First-principles data

Calculations on O$_{ads}$ on Rh(111) (O$_{2}$ dose 1000 L, dosing temperature 250 K) with kinetic Monte Carlo on the mean of r2SCAN and BEEF-vdW yield a θ$_{O}$ of 0.50 ML.